Calculated properties

formula; symmetry; theory; remark; excess enthalpy over a mechanical mixture of Fd-3m CdCr2S4 and Fd-3m CdAl2S4 [meV/atom]
Cd2Al3CrS8; #166; WC; doubtful: it includes the strain energy of another functional's geometry; -1.803